Formula & Symmetry & System & Method & Remark & Electron effective mass m* [mₑ] \\
\hline
In7Te10 & R32 & external pressure of 6 GPa & DFT (r2SCAN) & - & 0.35 \\
PdS2Br6 & P-1 & external pressure of 2 GPa & rev-vdW-DF2 & - & 0.51 \\
NaIn3As2S2 & P-4m2 & - & DFT (PBEsol) & - & 0.06 \\
CuAsO4 & C2/m & - & vdW-DF-cx & doubtful: it relaxed to a cell whose proportions differ from the given one's by over 8% & 2.00 \\
ordered Cd0.5Zn0.5Te0.25S0.75 & Cm & - & LDA+U & - & 0.11 \\
Al2NbVO8 & Pmma & +2.4% biaxial strain in the (001) plane & DFT (r2SCAN) & doubtful & 4.32 \\
Mg6S5Se & C222 & - & DFT (PBEsol) & - & 0.24 \\
ordered BaPdSe0.5S1.5 & C2 & - & DFT (r2SCAN) & - & 0.53 \\
GeH4 & I-43m & at 1 GPa & HSE06+D3 & doubtful: two programs disagree under rVV10 & 0.90 \\
CH3N3O2S & P-1 & - & rVV10 & - & 4.61 \\
C2HCl5 & Pnma & [001] axis strained by +2.4%, remaining dimensions unchanged & DFT-LDA & - & 2.03 \\
C10H8BrN3O2 & P2_1/m & biaxially strained by -1% in the (001) plane & DFT (r2SCAN) & doubtful & 8.30 \\
ε-indium sulfide & - & -0.75% [0001] uniaxial strain & DFT (PBEsol) & - & 0.07 \\
GaAl4B3N8 & P3m1 & - & DFT (r2SCAN) & - & 0.88 \\
KMg4PAs2 & P4/mmm & external pressure of 4 GPa & GLLB-SC & - & 0.34 \\
SnW2O8 & P-3m1 & - & LDA+U & doubtful & 2.49 \\
stibnite antimony trisulfide & Pnma & ε_biax = +1.5% in the (100) plane, all other strains zero & r²SCAN+D3(BJ) & - & 0.42 \\
LiCuZnHfS4 & P222 & +1% [010] uniaxial strain & hybrid DFT (HSE06) & - & 0.50 \\
TiRuO3 & R3c & - & DFT (r2SCAN) & - & 1.44 \\
La2STeH2 & P-3m1 & +1% uniaxial strain along [1-100] & PBEsol+D3(BJ) & - & 0.35 \\
Rb5AgAs2 & R-3m & - & WC & - & 0.17 \\
C18H4I4N4S4 & P-1 & at 2 GPa & rVV10 & doubtful & 0.99 \\
lithium metathiogermanate & Imm2 & - & DFT (r2SCAN) & - & 0.43 \\
YScO4 & Cm & - & AM05 & - & 1.59 \\